non-crystalline SiO2 with 4.1 surface OH groups per square nanometer, reaction OH* + Si(OH)(OtBu)3 → C12H27O4Si* + H2O (Si(OH)(OtBu)3 = tris(tert-butoxy)(hydroxy)silane), at a gas pressure of 10 Pa, in a 1.45 nm² simulation cell by transition-state theory on rev-vdW-DF2//r2SCAN+rVV10 (remark: not checked against measurements; one patch of a glass that a learned potential made; the slab has a lower form; with estimated vibrations) → Ea for desorption of the gaseous product (Arrhenius, 250 °C) 0.59 eV, log10 of the first-order rate constant for desorption of the gaseous product in s⁻¹ at 250 °C 6.5